Simulation summary

| Crystal | Method | Result |
|---|---|---|
| Σ67 (337)[1-10] symmetric tilt grain boundary in rock-salt TaC | r2SCAN | shortest C-C contact 1.48 Å; smallest distance between an carbon atom and any tantalum atom 2.06 Å; shortest Ta-Ta contact 2.63 Å |
| rock-salt titanium carbide | rev-vdW-DF2 | shortest C-C interatomic distance 3.054 Å; closest C-Ti contact 2.159 Å; shortest Ti-Ti interatomic distance 3.054 Å |
| Σ5 (430)/(100)[001] asymmetric tilt grain boundary in diamond-cubic C | r2SCAN | minimum C-C separation 1.48 Å |
| (30-32) twin boundary in WC-type WC | r2SCAN | shortest C-C contact 1.49 Å; smallest distance between an carbon atom and any tungsten atom 2.07 Å; shortest W-W contact 2.56 Å |